lutetium manganese molybdenum oxide Lu2MnMo2O12 (Pbcn, No. 60), (100) surface plane, slab: large; the study of adsorption in HSE06+D4 (starting from r2SCAN's structures); adsorption energy of OH by HSE06+D4: 2.26 eV
columbite-type V2NiO6(010) surface, slab: large; the study of adsorption in HSE06+D4 (starting from r2SCAN's structures); adsorption energy of OH by HSE06+D4: 1.57 eV
bismuth oxide Bi4O7 (P-1, No. 2), (110) surface plane, slab: large; the study of adsorption in HSE06+D4 (starting from r2SCAN's structures); adsorption energy of OH by HSE06+D4: 1.79 eV
zinc titanium molybdenum oxide ZnTiMoO6 (Pbcn, No. 60), (010) surface plane, slab: large; the study of adsorption in HSE06+D4 (starting from r2SCAN's structures); adsorption energy of OH by HSE06+D4: 2.31 eV
scandium hafnium oxide Sc4Hf3O12 (P-1, No. 2), (111) surface plane, slab: large; the study of adsorption in HSE06+D4 (starting from r2SCAN's structures); adsorption energy of OH by HSE06+D4: 1.85 eV
SnRhMg2SbO8(100) surface (C2, No. 5), slab: large; the study of adsorption in HSE06+D4 (starting from r2SCAN's structures); adsorption energy of OH by HSE06+D4: 1.75 eV
lanthanum titanium oxide La2TiO5 (Pnma, No. 62), (010) surface plane, slab: large; the study of adsorption in HSE06+D4 (starting from r2SCAN's structures); adsorption energy of OH by HSE06+D4: 1.85 eV
manganese gallium oxide MnGaO3 (P-1, No. 2), (001) surface plane, slab: large; the study of adsorption in HSE06+D4 (starting from r2SCAN's structures); adsorption energy of OH by HSE06+D4: 1.37 eV
FeSbO4(11-1) surface (P2/c, No. 13), slab: large; the study of adsorption in HSE06+D4 (starting from r2SCAN's structures); adsorption energy of OH by HSE06+D4: 1.39 eV
nickel chromium oxide NiCrO4 (Cmcm, No. 63), (011) surface plane; the study of adsorption in HSE06+D4 (starting from r2SCAN's structures); adsorption energy of OH by HSE06+D4: 1.70 eV
WTa3SnBi3O16(100) surface (P-1, No. 2); the study of adsorption in HSE06+D4 (starting from r2SCAN's structures); adsorption energy of OH by HSE06+D4: 1.61 eV
LuAg3O6 (P3121), (0001) surface, slab: large; the study of adsorption in HSE06+D4 (starting from r2SCAN's structures); adsorption energy of OH by HSE06+D4: 1.87 eV
V3SnPb2CaTlO12(001) surface (P-1, No. 2), slab: large; the study of adsorption in HSE06+D4 (starting from r2SCAN's structures); adsorption energy of OH by HSE06+D4: 1.42 eV
lutetium gold oxide LuAu3O6 (P3_121, No. 152), (0001) surface plane, slab: large; the study of adsorption in HSE06+D4 (starting from r2SCAN's structures); adsorption energy of OH by HSE06+D4: 2.31 eV
lanthanum gadolinium oxide La4Gd2O9 (C2/m, No. 12), (20-1) surface plane, slab: large; the study of adsorption in HSE06+D4 (starting from r2SCAN's structures); adsorption energy of OH by HSE06+D4: 1.65 eV
orthorhombic Mo3Fe2O12(100) surface, slab: large; the study of adsorption in HSE06+D4 (starting from r2SCAN's structures); adsorption energy of OH by HSE06+D4: 2.72 eV